{"compound": "amorphous In-Ga-Zn oxide (In:Ga:Zn = 3:2:1)", "system": "Ga atom (bonded to 4 O; to 5 O without the defect; 2.32 Å from the defect) at an O vacancy (charge +2; the missing O was bonded to 2 In and 1 Ga; nearest metals In at 2.2 Å, Ga at 2.3 Å, In at 2.6 Å, In at 3.0 Å and Ga at 3.4 Å)", "method": "HSE06 on r2SCAN geometries", "remark": "such values missed their lab check; a learned potential made the glass", "C_Q (e²qQ/h) of ⁷¹Ga [MHz]": -12.8}
{"compound": "amorphous In-Ga-Zn-O (In:Ga:Zn = 10:1:1)", "system": "O atom (neighbours Ga at 1.92 Å (which has 5 O), In at 2.15 Å (4 O), In at 2.16 Å (6 O), In at 2.31 Å (6 O); 2.29 Å from the defect) at an O vacancy holding one H (charge +1; as H on metal; the missing O was bonded to 3 In; nearest metals In at 1.9 Å, In at 2.2 Å, In at 2.8 Å, In at 3.3 Å and In at 3.6 Å)", "method": "LAK ΔSCF on r2SCAN geometries", "remark": "not checked against measurements; a learned potential made the glass; without the cell's charged background, about 0.2 eV higher per unit of positive charge", "O 1s binding energy relative to the average for oxygen in the defect-free film [eV]": 0.30}
{"compound": "clean Mo(110) surface", "system": "reaction InMe3 → InMe2* + Me* (InMe3 = trimethylindium) at a full inhibitor layer of (dimethylamino)trimethylsilane (bound by SiMe3(NMe2) → SiC5H14N* + ½ H2; 2.0 per nm²), less one molecule per cell,, 1.54 nm² cell, gas at 10 Pa", "method": "transition-state theory on optB88-vdW//r2SCAN+rVV10", "remark": "not checked against measurements; an upper limit; other bonds change too; with estimated vibrations", "base-10 logarithm of the per-site net rate in s⁻¹ at 150 °C, assuming no competing reactions": 4.3, "base-10 logarithm of the per-site net rate in s⁻¹ at 250 °C, assuming no competing reactions": 4.3, "base-10 logarithm of the per-site net rate in s⁻¹ at 350 °C, assuming no competing reactions": 4.2}
{"compound": "alpha-aluminum oxide", "space_group": "R-3c, #167", "system": "vacancy on the aluminum sublattice (V_{Al}), charge -2, spin 1/2, about C1 symmetry, nucleus: O with 4 Al at 1.86 to 2.04 Å, 2.5 Å from the atom with the most spin", "method": "DD-PBE0 on HSE06 geometries", "¹⁷O isotropic hyperfine coupling constant [MHz]": -17.3, "axial component of the ¹⁷O hyperfine tensor, (A∥ − A_iso)/2 [MHz]": -16.1, "atomic spin population (Voronoi partitioning) [electrons]": 0.088}
{"compound": "reaction Al(C2H5)(EtCp)* → Al(C2H5)* + (EtCp)* on Al/Co-terminated CoAl(110)", "method": "harmonic transition-state theory on optB88-vdW//rev-vdW-DF2", "remark": "the same calculation in rev-vdW-DF2 missed its lab check on barriers; the program warned about an electronic state; the saddle has no imaginary mode on a rigid slab", "decadic logarithm of the forward rate coefficient in s⁻¹ at 200 °C": 7.7, "decadic logarithm of the forward rate coefficient in s⁻¹ at 300 °C": 8.7, "decadic logarithm of the forward rate coefficient in s⁻¹ at 400 °C": 9.4}
{"compound": "clean TiN(100) surface", "system": "reaction EtOH → C2H5O* + H* (by C-H scission, with the H going to the surface's N; EtOH = ethanol), 1.16 nm² cell", "method": "optB88-vdW//r2SCAN+rVV10", "remark": "r2SCAN+rVV10 missed its lab check on barriers", "activation barrier from the adsorbed state [eV]": 1.32, "apparent barrier (transition state vs. separated reactants) [eV]": 0.45}
{"compound": "HfO2(-111) (monoclinic, hydroxylated, terminal OH 2.3/nm², bridging OH 2.3/nm²)", "system": "band of the bend of OH bonded to two Hf (the higher in wavenumber of 2 such; 2 modes per cell) at the reacting site before the step O-H* + HfCl4 → O-HfCl3* + HCl, 1.3 nm² cell", "method": "r2SCAN+rVV10", "remark": "such values missed their lab check in r2SCAN+rVV10", "intensity-weighted mean harmonic frequency [cm⁻¹]": 1083, "ω_harm (D in place of H) [cm⁻¹]": 786}
{"compound": "L10 TiGa", "method": "r2SCAN + Boltzmann transport", "remark": "this method missed its lab check", "phonon-limited electrical resistivity along a at 373 K [μΩ-cm]": 15.3, "ρph along the c axis at 373 K [μΩ-cm]": 34.2, "phonon-limited electrical resistivity at 373 K, averaged over directions [μΩ-cm]": 18.8}
{"compound": "dangling bond on a silicon atom with two Si and one O nearest neighbors, in the vicinity of the Al2O3/Si(001) interface", "system": "0.6 Å into the Si from interface 2, the lower (001) face of Si against Al2O3, total charge 0, reaction: Si• + H2O → Si-OH + H", "method": "RPBE", "remark": "one path at one site in one model; a route with other bond changes is lower; the released atom ends up bonded, not free; not checked against measurements", "energy of the transition state with respect to the neutral dangling bond plus free H2O [eV]": 1.09}
{"compound": "CH3N(C)CH2(ads) → CH3N(C)CH(ads) + H(ads) on the Ni(111) surface", "method": "rev-vdW-DF2", "TS C···H distance (bond cleavage) [Å]": 1.68, "imaginary frequency of the transition state (magnitude, rigid slab) [cm⁻¹]": 835, "net Bader charge of the adsorbate at the transition state [e]": -0.57, "ZPE correction to the forward barrier [eV]": -0.18}
{"compound": "exchange equilibrium [MoO4]^2- + C3H6O3 <=> [MoO3(C3H4O3)]^2- + H2O in aqueous medium", "system": "ligand, in any protonation state: L-lactate", "method": "PBE0-D3(BJ)/SMD//B3LYP-D4 with no outer waters", "remark": "not checked against measurements, and ωB97M-V/SMD's mean absolute error on binding constants is 8.1 log units", "logarithmic equilibrium constant log K at 25 °C": 5.5}
{"compound": "AlMe2Cl adsorbed on α-quartz SiO2(0001) with 9.7 geminal silanols per nm²", "system": "coverage 0.70 per nm², intact", "method": "r2SCAN+rVV10", "remark": "this method missed its lab check; counts from the monomer, though the vapour can be largely dimers", "adsorption energy, negative when adsorption is favourable [eV]": -1.34}